Task: estimate the LDA on r2SCAN+rVV10 geometries result for an unsupported 6-cation-layer slab model of the rutile (P42/mnm) GeO₂ (101) surface (2×1 cell, with 5 H2O taken up on each face per 46 Å² cell) (remark: not checked against measurements).
Answer: energy above the bulk rutile polymorph (P42/mnm) plus free H₂O at 0 K -316.4 meV per cation

Task: estimate the r2SCAN on r2SCAN+rVV10 geometries result for a substrate-free ultrathin film of anatase-type TiO₂ (parent space group I41/amd, (001) orientation, 6 cation layers) (2×2 cell, with 6 H2O taken up on each face per 57 Å² cell) (remark: not checked against measurements; these methods wrongly put other TiO2 phases below rutile).
Answer: energy above the bulk rutile polymorph (P42/mnm) plus free H₂O at 0 K -178.3 meV per cation and bulk transformation energy from rutile (P42/mnm) to the polymorph from which the slab was cut -42.5 meV per cation